Task: estimate the DD-r2SCAN + one-dimensional multiphonon theory with HSE06 coupling result for a substitutional Al impurity at the C site (AlC) in 4H-SiC (at the k site of C, total magnetic moment 2 μ_B for q = +3 and 1 μ_B for q = +2) (remark: the spin is unsure; the same atoms are lower as another defect; the repulsion is overstated; such values missed their lab check badly, and real capture can be far faster).
Answer: direct multiphonon capture cross-section at 300 K (hole capture at charge +2) 5.5e-20 cm²

Task: estimate the r2SCAN + one-dimensional multiphonon theory with HSE06 coupling result for a substitutional C impurity at the Al site (CAl) in α-Al2O3 (μ_tot(q = +2) = 1 μB, μ_tot(q = +1) = 0 μB) (remark: from an extrapolated curve; such values missed their lab check badly, and real capture can be far faster).
Answer: direct multiphonon capture cross-section at 300 K (hole capture at charge +1) 3.6e-21 cm²